Calculated properties

r²SCAN gives CuPN2 [I-42d, No. 122] a density of 5.32 g/cm³, an energy above competing phases of 16 meV/atom and a cohesive energy of 4.48 eV/atom.